When Cu4 S3 (space group P2_12_12, #18) is calculated with DFT (r2SCAN) (remark: the magnetic order is undecided), the largest atomic moment is 0.11 μB, the magnetisation is 0.02 T, the size of the spin polarisation at Fermi level is 4 % and the lead of parallel spins over the best other order is 1 meV per magnetic atom. When Fe4 Si1 (space group R-3m, #166) is calculated with DFT (r2SCAN), the largest atomic moment is 2.60 μB, the magnetisation is 1.99 T, the size of the spin polarisation at Fermi level is 22 % and the lead of parallel spins over the best other order is 111 meV per magnetic atom. We ran DFT (r2SCAN) on Ba1 Mn15 S16 (space group Cm, #8) and found that its largest atomic moment is 4.18 μB, its magnetisation is 0.08 T and its lead of parallel spins over the best other order is -158 meV per magnetic atom. When Fe1 Ga1 (space group Pnma, #62) is calculated with DFT (r2SCAN) (remark: the magnetic order is undecided), the largest atomic moment is 2.64 μB, the magnetisation is 1.10 T, the size of the spin polarisation at Fermi level is 47 % and the lead of parallel spins over the best other order is 1 meV per magnetic atom. We ran DFT (r2SCAN) on Co8 Mn3 Si5 (space group Pm-3m, #221) and found that its largest atomic moment is 3.19 μB, its magnetisation is 1.15 T, its size of the spin polarisation at Fermi level is 100 % and its lead of parallel spins over the best other order is 90 meV per magnetic atom. When C6 Ca1 Ge4 Hf12 Pb1 (space group P-6, #174) is calculated with DFT (r2SCAN) (remark: the magnetic order is undecided), the largest atomic moment is 0.14 μB, the magnetisation is 0.04 T and the size of the spin polarisation at Fermi level is 24 %. We ran DFT (r2SCAN) on Co4AsP3 (space group P21/m) and found that its largest atomic moment is 0.40 μB, its magnetisation is 0.15 T, its size of the spin polarisation at Fermi level is 48 % and its lead of parallel spins over the best other order is 6 meV per magnetic atom. We ran DFT (r2SCAN) on Ag24 Al7 F48 Gd1 (space group P-1, #2) (remark: the magnetic order is undecided) and found that its largest atomic moment is 6.83 μB, its magnetisation is 0.08 T and its lead of parallel spins over the best other order is 0.0 meV per magnetic atom. When Cs1 O6 Rh3 (space group P4_1, #76) is calculated with DFT (r2SCAN) (remark: the magnetic order is undecided), the largest atomic moment is 0.34 μB, the magnetisation is 0.09 T, the size of the spin polarisation at Fermi level is 16 % and the lead of parallel spins over the best other order is 2 meV per magnetic atom. We ran r²SCAN+rVV10 on Cu1 Mn1 P2 S6 (space group C2, #5) and found that its largest atomic moment is 4.17 μB, its magnetisation is 0.00 T and its lead of parallel spins over the best other order is -12 meV per magnetic atom. When Co4 Ni3 Pt8 (space group I4/mmm, #139) is calculated with DFT (PBEsol) (remark: the magnetic order is undecided), the largest atomic moment is 1.95 μB, the magnetisation is 0.73 T, the size of the spin polarisation at Fermi level is 53 % and the lead of parallel spins over the best other order is 3 meV per magnetic atom. We ran DFT (r2SCAN) on LiV3O4 (space group R-3m) and found that its largest atomic moment is 2.01 μB, its magnetisation is 0.00 T, its size of the spin polarisation at Fermi level is 0.00 % and its lead of parallel spins over the best other order is -231 meV per magnetic atom.